- Pm$\bar{3}$m ScPt$_3$(110)/Ia$\bar{3}$ La$_2$O$_3$(110) contact: r2SCAN+rVV10 with HSE06 band edges (remark: this method failed a lab check: a barrier's change between two metals on one substrate) n-type Schottky barrier 1.42 eV, p-type Schottky barrier 3.49 eV
- P2$_1$/m V$_2$O$_5$(001) on top of I4/mmm Rb$_2$HgO$_2$(101): r2SCAN+rVV10 ideal work of separation 0.528 J m⁻², shortest nearest-neighbor distance across the interface 2.72 Å, interface dipole 4.06 eV
- Pnma GeS(001) on Pca21 HfO2(100): r2SCAN+rVV10 with HSE06 band edges valence band lineup (GeS measured from HfO$_2$) 2.90 eV, conduction band lineup (GeS measured from HfO$_2$) -1.45 eV
- Fm-3m YB12(100) on F-43m ZnS(100), fit 2: r2SCAN+rVV10 with HSE06 band edges (remark: this method failed a lab check: a barrier's change between two metals on one substrate) n-type Schottky barrier 1.52 eV, p-type Schottky barrier 1.88 eV